crystal	space group	system	theory	remark	surface energy [J/m²]
MoTi₄N₄	I4/m, tetragonal	(001) surface	r2SCAN meta-GGA	-	1.8
Ni₈Tl₇Na₈GeF₄₈	C2, monoclinic	(100) surface	r2SCAN meta-GGA	-	0.9
TaCu₂CsSe₄	Ama2, orthorhombic	(010) surface	r2SCAN+rVV10	-	0.2
barium orthotitanate	P2₁/c, monoclinic	(001) surface	r2SCAN+rVV10	-	0.8
GaTa₄B	P4/nbm, tetragonal	(112) surface	r2SCAN meta-GGA	-	2.9
GaNi₂Ti₂	P4₂/mnm, tetragonal	(001) surface, non-spin-polarized	r2SCAN meta-GGA	-	2.2
InMg₂AgS₄	Pmn2₁, orthorhombic	(110) surface	r2SCAN meta-GGA	-	0.5
Ca₂MgB₂O₆	C2/m, monoclinic	(11-2) surface	r2SCAN meta-GGA	-	0.7
Ni₂LaGeSb	P4/nmm, tetragonal	(102) surface, non-spin-polarized	r2SCAN meta-GGA	-	1.2
Pb₃TlSe₄	Cmmm, orthorhombic	(130) surface	r2SCAN+rVV10	-	0.4
tricopper arsenide	P6₃/mmc, hexagonal	(11-22) surface	r2SCAN meta-GGA	-	0.8
HfTaN	P4/nmm	(111) surface	DFT (PBEsol)	-	2.6
GaMnV₆	Pm-3, cubic	(321) surface	r2SCAN meta-GGA	-	2.6
Sc₈C₃N	R-3m, rhombohedral	(01-15) surface	r2SCAN+rVV10	-	1.6
MoPd₂₃Sr₈O₃₂	I-4m2, tetragonal	(101) surface	r2SCAN meta-GGA	-	1.4
β-chromium phosphate	-	(011) surface	r2SCAN+U+rVV10	-	1.5
Li2HgSiSe4	Pmn21	(230) surface	r2SCAN+rVV10	-	0.3
ZnMgS₂	Pna2₁, orthorhombic	(320) surface	r2SCAN meta-GGA	-	0.6
Tl₅Ho₃	Cmcm, orthorhombic	(001) surface	r2SCAN meta-GGA	-	0.8
Ta₂HfUC₄	R3m, rhombohedral	(01-18) surface	r2SCAN meta-GGA	-	1.6
Pb₂B₂O₅	P1, triclinic	(001) surface	r2SCAN meta-GGA	-	0.6
Fe3GaAl	R-3m	(02-21) surface	r2SCAN meta-GGA	perhaps lowered by a distortion	1.8
Cu₄Tb₃Ge₄	Immm, orthorhombic	(121) surface	r2SCAN meta-GGA	-	1.3
ThRh3As2	C2/m	(100) surface	r2SCAN meta-GGA	-	1.3